Computed values

We ran r²SCAN on tetragonal Hf2NiSi2 (No. 127) and found that its bulk modulus is 169 GPa.
When monoclinic Y3ScAl2N6 (No. 12) is calculated with PBEsol, the bulk modulus is 167 GPa.
When orthorhombic Fr2Te3 (No. 36) is calculated with PBEsol, the bulk modulus is 14 GPa.
When orthorhombic La3Cu (No. 62) is calculated with HISS, the bulk modulus is 33 GPa.
When MnIr4 (I4/m) is calculated with r²SCAN (remark: not the ground state), the bulk modulus is 297 GPa.
We ran PBEsol on orthorhombic ordered FeGa0.25Al0.75 (No. 47) and found that its bulk modulus is 191 GPa.
When hexagonal La2Cu3Ga6 (No. 189) is calculated with PBEsol, the bulk modulus is 87 GPa.
When monoclinic MoW4Al (No. 12) is calculated with PBEsol, the bulk modulus is 264 GPa.
When hexagonal Ta5CN4 (No. 187) is calculated with PBEsol, the bulk modulus is 349 GPa.
We ran PET-OMat-S (machine-learned potential) on monoclinic CsRbH2BrCl3 (No. 5) and found that its bulk modulus is 10 GPa.
We ran HSE06+D3 on AlSeCl (P3m1) and found that its bulk modulus is 19 GPa.
When triclinic CuCo2As2O8 (No. 2) is calculated with CHGNet 0.3.0 (machine-learned potential), the bulk modulus is 51 GPa.
When cubic Mg6SnO8 (No. 225) is calculated with PBEsol, the bulk modulus is 133 GPa.
When tetragonal Ti2NbC2N (No. 107) is calculated with PET-OMat-S (machine-learned potential), the bulk modulus is 266 GPa.
When VCr3Al5 (Imm2) is calculated with PET-OMat-S (machine-learned potential), the bulk modulus is 94 GPa.
When orthorhombic WPt5 (No. 65) is calculated with EAM (force field), the bulk modulus is 229 GPa.
When triclinic Ti3Rh3Pt3Cu2Pd (No. 2) is calculated with r²SCAN, the bulk modulus is 229 GPa.
When monoclinic Fe3Co6Ni2Pd4 (No. 8) is calculated with MACE-MPA-0 (machine-learned potential), the bulk modulus is 172 GPa.
When tetragonal Ti3TaMn2 (No. 123) is calculated with PBEsol, the bulk modulus is 179 GPa.
When Zr5NO2 (C2/c) is calculated with MACE-MPA-0 (machine-learned potential), the bulk modulus is 182 GPa.
We ran PBEsol on monoclinic Ti3RhCo8 (No. 10) and found that its bulk modulus is 237 GPa.
We ran HSE06 on orthorhombic La2PbO5 (No. 55) and found that its bulk modulus is 146 GPa.
When hexagonal La3NiIr2Zn3 (No. 189) is calculated with PET-OMat-S (machine-learned potential), the bulk modulus is 85 GPa.
We ran r²SCAN on NiIr2Si2 (C2/m) and found that its bulk modulus is 231 GPa.
When HfS2 (Fd-3m) is calculated with MACE-MPA-0 (machine-learned potential), the bulk modulus is 47 GPa. In the lab, HfS2 (P-3m1) shows a bulk modulus of 31.9 GPa.
When hexagonal TaCo6Ge6 (No. 191) is calculated with PET-OMat-S (machine-learned potential), the bulk modulus is 176 GPa.
When CaY3Zr2N6 (C2/m) is calculated with PBEsol, the bulk modulus is 187 GPa.
When monoclinic MnCoNiSe3 (No. 11) is calculated with rVV10 (remark: doubtful), the bulk modulus is 38 GPa.
When AuInSn (C2/m) is calculated with r²SCAN, the bulk modulus is 58 GPa.
When AlS (Pnnm) is calculated with PET-MAD-S 1.6 (machine-learned potential), the bulk modulus is 38 GPa.
When rhombohedral La4Zn3Ga (No. 166) is calculated with PET-OMat-S (machine-learned potential), the bulk modulus is 45 GPa.
We ran PET-OMat-S (machine-learned potential) on rhombohedral ordered CdS0.2Se0.2Te0.6 (No. 160) and found that its bulk modulus is 38 GPa.